According to vdW-DF-C09, the (110) surface of zinc-blende GaP in F-43m (9.6 Å film) has a calculated band-gap energy of 0.88 eV. When GaP (F-43m) is measured, the band gap is 2.24 eV (p-type). At the r²SCAN level, the (100) surface of Cs$_{2}$SnBrCl$_{5}$ in I4mm, No. 107 (slab thickness = 14.8 Å) shows a calculated band-gap energy of 2.81 eV. According to r²SCAN, ordered Si$_{2.5}$Ge$_{0.5}$N$_{4}$ in Pm, No. 6 has a calculated band-gap energy of 4.68 eV. At the HSE06@PBE level, an ultrathin sheet of BiSbSe$_{2}$Te shows a calculated band-gap energy of 1.37 eV.